Computed values

Calculations on interstitial Hf (charge +4; 1.4 Å into the amorphous SiO2 from the interface; nearest its centre are Hf at 0.0 Å, O at 1.9 Å and O at 2.0 Å) in a stack of interface model of monoclinic HfO$_{2}$(001) on a-SiO$_{2}$ with PBEsol on HSE06 geometries (remark: atoms' shifts narrowly missed their lab check; one small model of the interface; includes a wider rearrangement of the stack; atoms move off their sites) yield a defect-induced initial-state O 1s CLS of a single atom at 1.9 Å from the centre of the defect of 1.28 eV, an initial-state O 1s BE shift due to the defect for the atom with the lower of 2 distinct values 2.0 Å from its center of 0.72 eV, an initial-state ΔBE(O 1s) due to the defect (single atom, higher ΔBE of 2 site types 2.0 Å from defect center) of 0.90 eV, a defect-induced initial-state O 1s CLS of a single atom at 2.1 Å from the centre of the defect of 1.19 eV, a defect-induced initial-state O 1s CLS of a single atom at 2.2 Å from the centre of the defect of 1.76 eV and a defect-induced initial-state Si 2p CLS of a single atom at 3.2 Å from the centre of the defect of 1.13 eV.

Calculations on interstitial C (charge -1; spin moment 1 μB; 4.5 Å into the amorphous SiO2 from the interface; nearest its centre are C at 0.0 Å, O at 1.4 Å and Si at 1.8 Å) in a stack of SiO$_{2}$ on a 4H-SiC(11-20) substrate with PBEsol on HSE06 geometries (remark: atoms' shifts narrowly missed their lab check; one small model of the interface) yield a defect-induced initial-state O 1s CLS of a single atom at 3.9 Å from the centre of the defect of -0.17 eV, a defect-induced initial-state O 1s CLS of a single atom at 4.0 Å from the centre of the defect of -0.26 eV and a defect-induced initial-state Si 2p CLS of a single atom at 4.1 Å from the centre of the defect of -0.71 eV.

Calculations on an O vacancy (2.1 Å into the amorphous HfO2 from the electrode's outer plane; nearest its centre are O at 2.3 Å, Ti at 2.4 Å and O at 2.5 Å) in a stack of metal-insulator-metal stack (amorphous HfO$_{2}$, TiN(001) electrodes, O excess of 5.2 atoms/nm²) with PBEsol on r2SCAN geometries (remark: atoms' shifts narrowly missed their lab check; one small model of the interface; the stack has a lower, rebuilt form) yield a defect-induced initial-state O 1s CLS of a single atom at 2.3 Å from the centre of the defect of 0.23 eV, a defect-induced initial-state Ti 2p CLS of a single atom at 2.4 Å from the centre of the defect of -0.05 eV, a defect-induced initial-state O 1s CLS of a single atom at 2.5 Å from the centre of the defect of 0.24 eV, a defect-induced initial-state Hf 4f CLS of a single atom at 2.5 Å from the centre of the defect of -0.07 eV, a defect-induced initial-state N 1s CLS of a single atom at 2.8 Å from the centre of the defect of 0.21 eV and a defect-induced initial-state O 1s CLS of a single atom at 2.9 Å from the centre of the defect of 0.09 eV.

With PBEsol on HSE06 geometries, we obtain for an O vacancy (charge 0; 0.8 Å into the amorphous Al2O3 from the interface at the Ga face (0001) of Al0.25Ga0.75N; nearest its centre are Al at 1.5 Å, Ga at 1.5 Å and Al at 2.1 Å) in a stack of Al2O3 on Al0.25Ga0.75N(0001) (remark: atoms' shifts narrowly missed their lab check; one small model of the interface; the glass has partly ordered) an initial-state ΔBE(O 1s) due to the defect (single atom, higher ΔBE of 2 site types 2.7 Å from defect center) of 0.30 eV, a defect-induced initial-state N 1s CLS of a single atom at 2.7 Å from the centre of the defect of -0.18 eV, an initial-state O 1s BE shift due to the defect for the atom with the lower of 2 distinct values 2.9 Å from its center of 0.04 eV, an initial-state ΔBE(O 1s) due to the defect (single atom, higher ΔBE of 2 site types 2.9 Å from defect center) of 0.18 eV, a defect-induced initial-state Al 2p CLS of a single atom at 3.1 Å from the centre of the defect of 0.23 eV and an initial-state N 1s BE shift due to the defect for the atom with the lower of 2 distinct values 3.1 Å from its center of -0.23 eV.

Calculations on an O vacancy with added N (charge -1; 2.5 Å into the amorphous InGaZnO4 from the interface; nearest its centre are N at 0.0 Å, Ga at 1.9 Å and Zn at 1.9 Å) in a stack of amorphous Al2O3 on amorphous InGaZnO4 with PBEsol on HSE06 geometries (remark: atoms' shifts narrowly missed their lab check; one small model of the interface; includes a wider rearrangement of the stack) yield a defect-induced initial-state O 1s CLS of a single atom at 3.5 Å from the centre of the defect of -0.27 eV, an initial-state O 1s core-level shift (CLS) in binding energy due to the defect for a single atom at 3.7 Å from its centre (3rd highest in value of 3 inequivalent sites there) of -0.57 eV, a defect-induced initial-state O 1s binding-energy shift for one atom 3.7 Å from the defect center (2nd highest value among 3 site types at that distance) of -0.35 eV and a defect-induced O 1s core-level binding energy shift (initial-state approximation, single atom at 3.7 Å from the defect centre, highest-valued of 3 groups there) of -0.15 eV.

Calculations on a Si dangling bond (backed by three Si, a model of the Pb1 centre) with added SH (charge 0; 0.4 Å into the amorphous SiO2 from the interface; nearest its centre are S at 0.8 Å, H at 1.2 Å and Si at 1.6 Å) in a stack of SiO$_{2}$/Si(001) interface with PBEsol on HSE06 geometries (remark: atoms' shifts narrowly missed their lab check; one small model of the interface) yield an initial-state ΔBE(O 1s) due to the defect (single atom, higher ΔBE of 2 site types 3.3 Å from defect center) of 0.15 eV, a defect-induced O 1s core-level binding energy shift (initial-state approximation, mean of 2 atoms at 3.4 Å from the defect centre) of -0.07 eV, a defect-induced initial-state O 1s CLS of a single atom at 3.6 Å from the centre of the defect of 0.03 eV, a defect-induced Si 2p core-level binding energy shift (initial-state approximation, mean of 2 atoms at 3.7 Å from the defect centre) of 0.06 eV, a defect-induced initial-state O 1s CLS of a single atom at 3.8 Å from the centre of the defect of 0.05 eV and a defect-induced initial-state O 1s CLS of a single atom at 4.0 Å from the centre of the defect of -0.03 eV.

Calculations on an O vacancy (charge +2; 0.4 Å into the amorphous SiO2 from the interface; nearest its centre are Si at 2.1 Å, In at 2.4 Å and O at 2.4 Å) in a stack of amorphous SiO2 on amorphous InGaZnO4 (model 2) with PBEsol on HSE06 geometries (remark: atoms' shifts narrowly missed their lab check; one small model of the interface; includes a wider rearrangement of the stack) yield a defect-induced initial-state O 1s CLS of a single atom at 3.1 Å from the centre of the defect of -0.35 eV, an initial-state O 1s core-level shift (CLS) in binding energy due to the defect for a single atom at 3.2 Å from its centre (3rd highest in value of 3 inequivalent sites there) of 0.76 eV, a defect-induced initial-state O 1s binding-energy shift for one atom 3.2 Å from the defect center (2nd highest value among 3 site types at that distance) of 0.90 eV, a defect-induced O 1s core-level binding energy shift (initial-state approximation, single atom at 3.2 Å from the defect centre, highest-valued of 3 groups there) of 1.21 eV, an initial-state Si 2p BE shift due to the defect for the atom with the lower of 2 distinct values 3.4 Å from its center of 0.72 eV and an initial-state ΔBE(Si 2p) due to the defect (single atom, higher ΔBE of 2 site types 3.4 Å from defect center) of 1.31 eV.

Calculations on interstitial H (charge +1; 1.9 Å into the amorphous SiO2 from the interface; nearest its centre are H at 0.0 Å, O at 1.0 Å and O at 2.2 Å) in a stack of a-Al$_{2}$O$_{3}$ on a-SiO$_{2}$ with PBEsol on HSE06 geometries (remark: atoms' shifts narrowly missed their lab check; one small model of the interface) yield a defect-induced initial-state O 1s CLS of a single atom at 1.0 Å from the centre of the defect of 3.50 eV, a defect-induced initial-state O 1s CLS of a single atom at 2.2 Å from the centre of the defect of 1.05 eV, a defect-induced initial-state Si 2p CLS of a single atom at 2.4 Å from the centre of the defect of 1.26 eV, a defect-induced initial-state Al 2p CLS of a single atom at 2.5 Å from the centre of the defect of 1.45 eV, a defect-induced initial-state O 1s CLS of a single atom at 2.8 Å from the centre of the defect of 0.98 eV and an initial-state O 1s BE shift due to the defect for the atom with the lower of 2 distinct values 3.0 Å from its center of 0.68 eV.

Calculations on an O vacancy (charge +2; 4.2 Å into the amorphous Al2O3 from the interface; nearest its centre are O at 1.9 Å, Al at 2.1 Å and Al at 2.3 Å) in a stack of a-Al$_{2}$O$_{3}$ on a-In$_{3}$GaZn$_{2}$O$_{8}$ with PBEsol on HSE06 geometries (remark: atoms' shifts narrowly missed their lab check; one small model of the interface; includes a wider rearrangement of the stack) yield a defect-induced initial-state O 1s CLS of a single atom at 2.7 Å from the centre of the defect of 0.16 eV, an initial-state O 1s BE shift due to the defect for the atom with the lower of 2 distinct values 2.8 Å from its center of -0.20 eV, an initial-state ΔBE(O 1s) due to the defect (single atom, higher ΔBE of 2 site types 2.8 Å from defect center) of 0.24 eV, a defect-induced initial-state O 1s CLS of a single atom at 2.9 Å from the centre of the defect of 0.28 eV, a defect-induced initial-state O 1s CLS of a single atom at 3.0 Å from the centre of the defect of 0.41 eV and a defect-induced initial-state Al 2p CLS of a single atom at 3.0 Å from the centre of the defect of -0.24 eV.

Calculations on an O vacancy (charge -2; 1.8 Å into the orthorhombic Hf0.5Zr0.5O2 from the interface; nearest its centre are Zr at 1.8 Å, Hf at 1.8 Å and Zr at 2.1 Å) in a stack of orthorhombic Hf0.5Zr0.5O2(100) on amorphous SiO2 with PBEsol on HSE06 geometries (remark: atoms' shifts narrowly missed their lab check; one small model of the interface; the alloy is an ordered stand-in) yield an initial-state O 1s BE shift due to the defect for the atom with the lower of 2 distinct values 3.2 Å from its center of -0.33 eV, an initial-state ΔBE(O 1s) due to the defect (single atom, higher ΔBE of 2 site types 3.2 Å from defect center) of -0.19 eV, a defect-induced initial-state Zr 3d CLS of a single atom at 3.2 Å from the centre of the defect of -0.56 eV, a defect-induced initial-state O 1s CLS of a single atom at 3.6 Å from the centre of the defect of -0.41 eV and a defect-induced initial-state O 1s CLS of a single atom at 3.7 Å from the centre of the defect of -0.22 eV.

Calculations on Al on N's site (2.0 Å into the monoclinic ZrO2(010) from the electrode's outer plane; nearest its centre are Al at 0.0 Å, O at 1.8 Å and O at 1.8 Å) in a stack of (010)-oriented monoclinic ZrO$_{2}$ between two (001)-oriented TiN electrodes with O added at an areal density of 5.5 nm⁻² with PBEsol on r2SCAN geometries (remark: atoms' shifts narrowly missed their lab check; one small model of the interface; includes a wider rearrangement of the stack; atoms move off their sites) yield an initial-state O 1s core-level shift (CLS) in binding energy due to the defect for a single atom at 1.8 Å from its centre (3rd highest in value of 3 inequivalent sites there) of 0.13 eV, a defect-induced initial-state O 1s binding-energy shift for one atom 1.8 Å from the defect center (2nd highest value among 3 site types at that distance) of 0.21 eV, a defect-induced O 1s core-level binding energy shift (initial-state approximation, single atom at 1.8 Å from the defect centre, highest-valued of 3 groups there) of 0.29 eV, an initial-state O 1s BE shift due to the defect for the atom with the lower of 2 distinct values 2.0 Å from its center of 0.24 eV, an initial-state ΔBE(O 1s) due to the defect (single atom, higher ΔBE of 2 site types 2.0 Å from defect center) of 1.05 eV and a defect-induced initial-state O 1s CLS of a single atom at 2.1 Å from the centre of the defect of 0.38 eV.

With PBEsol on r2SCAN geometries, we obtain for Mg on Al's site (2.5 Å into the amorphous Al2O3 from the electrode's outer plane; nearest its centre are Mg at 0.0 Å, O at 1.9 Å and O at 2.0 Å) in a stack of a-Al$_{2}$O$_{3}$ between two Mo(110) contacts (6.2 extra O/nm²) (remark: atoms' shifts narrowly missed their lab check; one small model of the interface; the stack has a lower, rebuilt form) a defect-induced initial-state O 1s CLS of a single atom at 3.4 Å from the centre of the defect of -0.04 eV, a defect-induced initial-state Al 2p CLS of a single atom at 3.6 Å from the centre of the defect of -0.48 eV and a defect-induced initial-state Mo 3d CLS of a single atom at 3.7 Å from the centre of the defect of -0.01 eV.

Calculations on an N dangling bond (backed by two Si) (charge -1; 3.8 Å into the amorphous Si4O5N2 from the interface; nearest its centre are N at 0.0 Å, Si at 1.6 Å and Si at 1.6 Å) in a stack of Si$_{4}$O$_{5}$N$_{2}$/Si(001) interface with PBEsol on HSE06 geometries (remark: atoms' shifts narrowly missed their lab check; one small model of the interface) yield a defect-induced initial-state O 1s CLS of a single atom at 3.8 Å from the centre of the defect of -0.43 eV.